{"formula": "Sc-doped wurtzite AlN with Sc on 50% of cation sites", "case": "0 GPa, Al24Sc24N48 quasirandom supercell, single configuration", "xc": "r²SCAN", "remark": "the same calculation in r2SCAN+rVV10 missed its lab check", "optical permittivity perpendicular to c": 5.32, "optical permittivity along c": 5.65}
{"formula": "wurtzite-type AlN with gallium substituted on 8.33% and lanthanum on 8.33% of the cation sites", "case": "0 GPa, Al40Ga4La4N48 quasirandom supercell, single configuration", "xc": "GGA-PBEsol", "remark": "the same calculation in r2SCAN+rVV10 missed its lab check", "optical permittivity perpendicular to c": 5.26, "optical permittivity along c": 5.38}
{"formula": "wurtzite-type AlN with magnesium substituted on 8.33% and hafnium on 8.33% of the cation sites", "case": "(0001) layer biaxially strained by -3%, one Al40Mg4Hf4N48 quasirandom cell, no configurational averaging", "xc": "r²SCAN", "remark": "the same calculation in r2SCAN+rVV10 missed its lab check", "optical permittivity perpendicular to c": 4.44, "optical permittivity along c": 4.72}
{"formula": "wurtzite-type AlN with zinc substituted on 8.33% and silicon on 8.33% of the cation sites", "case": "(0001) layer biaxially strained by +3%, one Al40Zn4Si4N48 quasirandom cell, no configurational averaging", "xc": "r²SCAN+rVV10", "remark": "this method missed its lab check", "optical permittivity perpendicular to c": 4.43, "optical permittivity along c": 4.57}
{"formula": "Lu-doped wurtzite AlN with Lu on 33.3% of cation sites", "case": "(0001) layer biaxially strained by +3%, one Al32Lu16N48 quasirandom cell, no configurational averaging", "xc": "LDA", "remark": "the same calculation in r2SCAN+rVV10 missed its lab check", "optical permittivity perpendicular to c": 5.48, "optical permittivity along c": 5.77}
{"formula": "wurtzite-type ZnO", "case": "(0001) film, -2% epitaxial strain", "xc": "GGA-PBEsol", "remark": "the same calculation in r2SCAN+rVV10 missed its lab check", "optical permittivity perpendicular to c": 5.27, "optical permittivity along c": 5.42}
{"formula": "Y-doped wurtzite GaN with Y on 16.7% of cation sites", "case": "(0001) layer biaxially strained by 0%, one Ga40Y8N48 quasirandom cell, no configurational averaging", "xc": "r²SCAN", "remark": "the same calculation in r2SCAN+rVV10 missed its lab check", "optical permittivity perpendicular to c": 5.74, "optical permittivity along c": 5.84}
{"formula": "wurtzite AlN with Be on 2.08% of the cation sites and O on 2.08% of the anion sites", "case": "stress-free, one quasi-random Al47BeN47O cell", "xc": "GGA-PBEsol", "remark": "the same calculation in r2SCAN+rVV10 missed its lab check", "optical permittivity perpendicular to c": 4.51, "optical permittivity along c": 4.73}
{"formula": "Zn0.67Mg0.33O (wurtzite), Sn content 2.08% of cation sites, compensating cation vacancies 2.08% of cation sites", "case": "0 GPa, Zn30Mg16SnO48 quasirandom supercell, single configuration", "xc": "LDA", "remark": "the same calculation in r2SCAN+rVV10 missed its lab check", "optical permittivity perpendicular to c": 4.05, "optical permittivity along c": 4.16}
{"formula": "wurtzite Ga0.75Sc0.25N with B on 16.7% of the cation sites", "case": "stress-free, one quasi-random Ga28Sc12B8N48 cell", "xc": "r²SCAN", "remark": "the same calculation in r2SCAN+rVV10 missed its lab check", "optical permittivity perpendicular to c": 5.84, "optical permittivity along c": 5.98}
{"formula": "wz-ZnO with 6.25% of the O sites vacant and no compensating defects", "case": "variable-cell relaxation to zero stress, Zn48O45 supercell", "xc": "HSE06", "remark": "the same calculation in r2SCAN+rVV10 missed its lab check", "optical permittivity perpendicular to c": 4.10, "optical permittivity along c": 4.17}
{"formula": "wurtzite AlN with Zn on 16.7% of the cation sites and Ta on 8.33% of the cation sites", "case": "stress-free, one quasi-random Al36Zn8Ta4N48 cell", "xc": "HSE06", "remark": "the same calculation in r2SCAN+rVV10 missed its lab check", "optical permittivity perpendicular to c": 4.64, "optical permittivity along c": 4.88}
{"formula": "w-AlN with Be at 6.25% of the metal sites and charge-balancing vacancies at 2.08% of the N sites", "case": "0 GPa, Al45Be3N47 quasirandom supercell, single configuration", "xc": "r²SCAN+rVV10", "remark": "this method missed its lab check", "optical permittivity perpendicular to c": 4.23, "optical permittivity along c": 4.45}
{"formula": "GaN (wurtzite), Ge content 12.5% of cation sites, compensating cation vacancies 4.17% of cation sites", "case": "0 GPa, Ga40Ge6N48 quasirandom supercell, single configuration", "xc": "GGA-PBEsol", "remark": "the same calculation in r2SCAN+rVV10 missed its lab check", "optical permittivity perpendicular to c": 5.90, "optical permittivity along c": 6.07}
{"formula": "Mg-doped wurtzite ZnO with Mg on 16.7% of cation sites", "case": "(0001) layer biaxially strained by 0%, one Zn40Mg8O48 quasirandom cell, no configurational averaging", "xc": "LDA", "remark": "the same calculation in r2SCAN+rVV10 missed its lab check", "optical permittivity perpendicular to c": 4.42, "optical permittivity along c": 4.51}
{"formula": "wurtzite GaN with Gd on 8.33% of the cation sites", "case": "(0001) film at -2% biaxial strain, one quasi-random Ga44Gd4N48 cell", "xc": "LDA", "remark": "the same calculation in r2SCAN+rVV10 missed its lab check", "optical permittivity perpendicular to c": 5.85, "optical permittivity along c": 6.15}
{"formula": "wurtzite-type GaN with calcium substituted on 8.33% and titanium on 8.33% of the cation sites", "case": "(0001) layer biaxially strained by -2%, one Ga40Ca4Ti4N48 quasirandom cell, no configurational averaging", "xc": "r²SCAN", "remark": "the same calculation in r2SCAN+rVV10 missed its lab check", "optical permittivity perpendicular to c": 5.65, "optical permittivity along c": 6.01}
{"formula": "La-doped wurtzite GaN with La on 16.7% of cation sites", "case": "(0001) layer biaxially strained by +2%, one Ga40La8N48 quasirandom cell, no configurational averaging", "xc": "LDA", "remark": "the same calculation in r2SCAN+rVV10 missed its lab check", "optical permittivity perpendicular to c": 6.81, "optical permittivity along c": 6.75}
{"formula": "wurtzite GaN with Sc on 16.7% of the cation sites", "case": "(0001) film at -3% biaxial strain, one quasi-random Ga40Sc8N48 cell", "xc": "LDA", "remark": "the same calculation in r2SCAN+rVV10 missed its lab check", "optical permittivity perpendicular to c": 5.80, "optical permittivity along c": 6.12}
{"formula": "wurtzite-type AlN with strontium substituted on 12.5% and silicon on 12.5% of the cation sites", "case": "0 GPa, Al36Sr6Si6N48 quasirandom supercell, single configuration", "xc": "HSE06", "remark": "the same calculation in r2SCAN+rVV10 missed its lab check", "optical permittivity perpendicular to c": 4.44, "optical permittivity along c": 4.52}
{"formula": "wurtzite AlN with Y on 25% of the cation sites, with the dopants filling adjacent basal planes in turn", "case": "stress-free, Al36Y12N48 cell", "xc": "r²SCAN+rVV10", "remark": "this method missed its lab check; the cell is held, and may deform if free", "optical permittivity perpendicular to c": 5.41, "optical permittivity along c": 4.96}
{"formula": "La-doped wurtzite Al0.75Sc0.25N with La on 8.33% of cation sites", "case": "(0001) layer biaxially strained by -1%, one Al32Sc12La4N48 quasirandom cell, no configurational averaging", "xc": "LDA", "remark": "the same calculation in r2SCAN+rVV10 missed its lab check", "optical permittivity perpendicular to c": 5.75, "optical permittivity along c": 5.90}
{"formula": "wurtzite ZnO with Ge on 4.17% of the cation sites and compensating vacancies on 4.17% of the cation sites", "case": "stress-free, one quasi-random Zn44Ge2O48 cell", "xc": "r²SCAN", "remark": "the same calculation in r2SCAN+rVV10 missed its lab check", "optical permittivity perpendicular to c": 4.21, "optical permittivity along c": 4.27}
{"formula": "In-doped wurtzite GaN with In on 33.3% of cation sites", "case": "(0001) layer biaxially strained by +1%, one Ga32In16N48 quasirandom cell, no configurational averaging", "xc": "LDA", "remark": "the same calculation in r2SCAN+rVV10 missed its lab check", "optical permittivity perpendicular to c": 6.66, "optical permittivity along c": 6.81}
{"formula": "wurtzite-type AlN with zinc substituted on 4.17% and hafnium on 4.17% of the cation sites", "case": "0 GPa, Al44Zn2Hf2N48 quasirandom supercell, single configuration", "xc": "r²SCAN+rVV10", "remark": "this method missed its lab check", "optical permittivity perpendicular to c": 4.39, "optical permittivity along c": 4.61}
{"formula": "wurtzite Al0.67Sc0.33N with Gd on 4.17% of the cation sites", "case": "stress-free, one quasi-random Al30Sc16Gd2N48 cell", "xc": "HSE06", "remark": "the same calculation in r2SCAN+rVV10 missed its lab check", "optical permittivity perpendicular to c": 4.87, "optical permittivity along c": 5.06}
{"formula": "wurtzite GaN with Mg on 8.33% of the cation sites and O on 8.33% of the anion sites", "case": "0 GPa, Ga44Mg4N44O4 quasirandom supercell, single configuration", "xc": "LDA", "remark": "the same calculation in r2SCAN+rVV10 missed its lab check", "optical permittivity perpendicular to c": 5.47, "optical permittivity along c": 5.63}
{"formula": "wurtzite Al0.67Sc0.33N with Be on 4.17% of the cation sites and O on 4.17% of the anion sites", "case": "0 GPa, Al30Sc16Be2N46O2 quasirandom supercell, single configuration", "xc": "LDA", "remark": "the same calculation in r2SCAN+rVV10 missed its lab check", "optical permittivity perpendicular to c": 5.29, "optical permittivity along c": 5.59}
{"formula": "AlN (wurtzite, overall cation-site occupancy: Mg 12.5%, Zr 12.5%, adjacent basal planes filled with dopants in turn)", "case": "variable-cell relaxation to zero stress, Al36Mg6Zr6N48 supercell", "xc": "GGA-PBEsol", "remark": "the same calculation in r2SCAN+rVV10 missed its lab check", "optical permittivity perpendicular to c": 5.31, "optical permittivity along c": 5.33}
{"formula": "wurtzite-type AlN with beryllium substituted on 4.17% and zirconium on 4.17% of the cation sites", "case": "0 GPa, Al44Be2Zr2N48 quasirandom supercell, single configuration", "xc": "GGA-PBEsol", "remark": "the same calculation in r2SCAN+rVV10 missed its lab check", "optical permittivity perpendicular to c": 4.76, "optical permittivity along c": 5.02}
{"formula": "wurtzite-type AlN with magnesium substituted on 8.33% and silicon on 8.33% of the cation sites", "case": "0 GPa, Al40Mg4Si4N48 quasirandom supercell, single configuration", "xc": "GGA-PBEsol", "remark": "the same calculation in r2SCAN+rVV10 missed its lab check", "optical permittivity perpendicular to c": 4.58, "optical permittivity along c": 4.82}
{"formula": "wurtzite-type GaN with magnesium substituted on 8.33% and hafnium on 8.33% of the cation sites", "case": "(0001) layer biaxially strained by -2%, one Ga40Mg4Hf4N48 quasirandom cell, no configurational averaging", "xc": "GGA-PBEsol", "remark": "the same calculation in r2SCAN+rVV10 missed its lab check", "optical permittivity perpendicular to c": 5.88, "optical permittivity along c": 6.21}